crystal, space group, system, functional, electron work function [eV]
intermetallic Sc2Zr3Zn2, No. 160, "(11-20) surface, film 11.9 angstroms in thickness", DFT-HSE06, 3.8
hafnium niobium tungsten carbide HfNbWC3, No. 156, "(11-20) surface, film 7.9 angstroms in thickness", vdW-DF2, 4.3
niobium telluride NbTe2, No. 194, "ultrathin sheet, 1-layer slab", HISS, 4.8
VHf3S4Se4, No. 6, "ultrathin sheet, 2-layer-thick film", DFT-r2SCAN, 6.0